Computed values

| crystal | system | theory | remark | energy gained on bringing a Nb vacancy from far away to a neighbouring site [eV] | vacancy-mediated migration barrier into an adjacent Nb vacancy [eV] |
|---|---|---|---|---|---|
| Nb-site Ag in amorphous Ni60Nb40 | mean over sites | RPBE on r2SCAN geometries | not checked against measurements; a learned potential made the glass; only 2 sites gave a value; sites were chosen for an easy hop of the host's atom | -0.03 | 0.69 |